Computed values

## gas-phase dissociative ionization e⁻ + CoCp(C2Me2)(CO) → Co(C2Me2)(CO)⁺ + Cp + 2 e⁻, C2Me2: 2-butyne
ωB97M-V//ωB97X-D3(BJ) results
remark: not checked against measurements
thermochemical threshold Eth(0 K): 8.87 eV

## α-cristobalite SiO2(101) slab with 4.9 single Si–OH groups per square nanometer of surface, reaction O-Si(SiCl3)Cl2* + Me2NNH2 → O-Si(SiCl3)Cl(NHNMe2)* + HCl (co-reactant's ligand exchange; following O-H* + Si2Cl6 → O-Si(SiCl3)Cl2* + HCl; the grafted Si is bonded to one O of the surface; SiCl3 = trichlorosilyl), lateral cell size 1.63 nm²
RPBE//r²SCAN+rVV10 results
remark: not checked against measurements
initial-state adsorption energy ΔE_ads (negative if energetically favourable): 0.03 eV
reaction energy from separated reactants to separated products: 0.33 eV
E_rxn at the preferred site among those considered (non-interacting reactants to non-interacting products): 0.32 eV
net energy change for adsorption plus surface reaction, starting from separated reactants and excluding product desorption: 0.29 eV
desorption energy of the gas-phase product: 0.04 eV

## one excess Pt atom in hydrogenated a-SiCN at 39 at.% H, q = +1, average of the lowest-energy sites of the cells
r2SCAN meta-GGA results
remark: this method missed its lab check; the glass is a bond-switching model
nearest-neighbor distance of Pt: 2.03 Å

## AlGaSb2 (P-4m2), arsenic interstitial (As_i), ordered phase of the alloy
HSE06 hybrid DFT results
nearest-neighbour As–Ga distance, charge state +1: 2.36 Å
nearest-neighbour As–Ga distance, charge state -1: 2.39 Å

## c-In2O3, tin–nitrogen defect pair (Sn_In–N_O), charge +1, spin 1/2, on the In site with 6 O at a mean 2.18 Å, about C1 symmetry, nucleus: Sn with 5 O at 2.07 to 2.11 Å and 1 N at 2.12 Å, part of the defect, 2.12 Å from the atom with the most spin
PBEsol on HSE06 geometries results
remark: the isotropic part lacks core polarization
isotropic component of the tin-119 hyperfine tensor: 334 MHz
anisotropic ¹¹⁹Sn hyperfine coupling constant b (A∥ = a + 2b): 5.90 MHz

## wet chemical oxidation of the Ga-As bond in GaAs (cluster model Ga(OH)2(H2O)-AsH2) by aqueous H2O2, multistep oxidation in 1 M etchant with 6 extra explicit solvent waters
ωB97M-V/C-PCM//B3LYP-D4 results
remark: this method missed its lab check; includes the metal's uptake of water; the metal may hold too few waters
Gibbs free energy of the reactant complex relative to the separated reactants at 25 °C: -16.2 kJ/mol
Gibbs energy of the first transition state relative to the separated reactants (Ga-O forms, Ga-O breaks and 2 H transfers, 25 °C): 37.5 kJ/mol
ΔG of the intermediate vs. separated reactants (bond intact, new ligand other than H2O on the metal, 25 °C): -8.2 kJ/mol
Gibbs free energy change from the separated reactants to the product complex at 25 °C: -311.6 kJ/mol

## reaction Ni(tmeda)Cl2* → NiCl2* + tmeda* on Al/Ni-terminated NiAl(110) precovered with 5.5 C2H5 per nm², 1.64 nm² cell, tmeda: tetramethylethylenediamine
r²SCAN+rVV10//rev-vdW-DF2 results
remark: the same calculation in rev-vdW-DF2 missed its lab check on clean surfaces' barriers; the layer has a lower arrangement that the search missed; the search may have missed a lower arrangement of the layer; the clean surface's value is doubtful; DFT didn't follow the whole path; may be bound too weakly, as this method favours another spin; it binds differently on the clean surface
transition-state destabilisation relative to the clean surface, both energies referenced to the gas (positive = less stable): 1.03 eV

## clean rutile TiO2(110) slab, ordered monolayer of the carboxylic acid C11H5F17O2 (R-COOH → RCOO* + H*, R = 1H,1H,2H,2H-perfluorodecyl, H* on a surface anion), molecular coverage 2.09 nm⁻², 2 per periodic cell
optB88-vdW on rev-vdW-DF2 geometries results
remark: not checked against measurements; sensitive to the slab's thickness
reaction energy per molecule relative to the uncoated surface and gas-phase molecules (negative = favorable): -2.99 eV

## non-crystalline In–Ga–Zn oxide with [In]:[Ga]:[Zn] = 1:2:1, 14 non-hydroxyl O atoms (those within 4 Å of the defect) at interstitial H (charge +1; as a hydroxyl; nearest metals Ga at 2.3 Å, In at 2.6 Å, Ga at 2.8 Å, Ga at 2.8 Å and Ga at 2.9 Å)
r2SCAN meta-GGA results
remark: not checked against measurements; a learned potential made the glass; without the cell's charged background, about 0.2 eV higher per unit of positive charge
mean initial-state chemical shift in O 1s binding energy with respect to the same sites in the defect-free host: 0.19 eV

## adsorbate-free monoclinic HfO2(-111), band of the symmetric C-H stretch of CH3 bonded to Si (the lower in wavenumber of 2 such; one mode per cell) at the reacting site after the step SiMe3Cl → SiMe3* + Cl*, A_cell = 1.3 nm²
DFT (PBEsol) results
remark: the product may have lower forms
mean bond distance of the stretching bonds: 1.111 Å

## amorphous In-Zn oxide (In:Zn = 2:1), In atom (bonded to 5 O at 2.08 to 2.19 Å), defect-free, quenched sample 3
r2SCAN meta-GGA results
remark: such values missed their lab check, which had only other elements; a learned potential made the glass
¹¹⁵In quadrupole coupling C_Q (eQV_zz/h): 127 MHz
asymmetry parameter η of the electric field gradient tensor: 0.62

## H transfer to the surface, Mo((CH3)3CN)2(N(CH3)2)2* → Mo(CH3C(CH2)(CH3)N)((CH3)3CN)(N(CH3)2)2* + H*, on the (110) surface of molybdenum carrying 4.6 preadsorbed CO per nm², lateral cell area: 1.75 nm²
RPBE//rev-vdW-DF2 results
remark: any barrier to entering the layer is left out
TS energy vs. gas-phase reactant: 0.78 eV